Simulation summary

formula & space group & system & method & remark & result \\
\hline
BaAgSF & P4/nmm & - & r2SCAN & - & cell volume per atom 21.1 Å^3/atom \\
Ta5Co & C2/m & - & HSE06 & doubtful: the cells may be in different spin or electronic states, so their differences needn't come from the stated change & density of states within about 0.2 eV of the Fermi energy 0.493 states/eV per atom \\
CaBi2O4 & C2/m & - & SevenNet-l3i5 (machine-learned potential) & - & formation enthalpy -1.74 eV per atom \\
Ag5BiTe6 (010) surface & C2/m & 18.6 Å slab & r2SCAN+SOC & doubtful: it includes the strain energy of another functional's geometry & γ_surf 0.41 J m-2 \\
Na2LaSbTeS3 & Pm & - & PET-OMAD-S (machine-learned potential) & - & isotropic shear modulus μ (Hill approximation) 13.87 GPa; VRH-averaged elastic modulus E 35.67 GPa; highest zone-center phonon frequency of the computed cell 232.5 cm-1; isotropic Poisson ratio (VRH) 0.286; vL (polycrystal) 3.286 km/s; vt (polycrystal) 1.798 km/s \\
Bi2Pd (110) surface & Fm-3m & 11.9 Å slab & MGGAC & - & E_vac − EF 4.31 eV \\
YCuAl & P-62m & neutral Cu vacancy (V_Cu) (next to 3 Al and 6 Y), supercell size: 27 atoms, reference: pure elements & PET-OMAD-S (machine-learned potential) & - & ΔEf 0.80 eV \\
SnGeTe2 (010) surface & Cm & 10.7 Å slab & PBEsol & - & theoretical band gap Eg 0.35 eV \\
WPt6Ni & P4/mmm & neutral W vacancy (V_W), supercell size: 32 atoms, reference: pure elements & r2SCAN & - & ΔEf 1.16 eV \\
ZrAgCu & P-6m2 & neutral Zr antisite on the Ag site (Zr_Ag), supercell size: 36 atoms, reference: pure elements & r2SCAN+SOC & doubtful: it includes the strain energy of another functional's geometry & ΔEf 1.23 eV \\
CaZnSi & P63/mmc & neutral Zn vacancy (V_Zn), 24 atoms per supercell & LDA & - & density of states within about 0.4 eV of the Fermi energy 0.305 states/eV per atom \\
orthorhombic black phosphorus & - & Bi substitutional (Bi_P), 1 out of 24 & rev-vdW-DF2 & - & energy of substitution 0.63 eV \\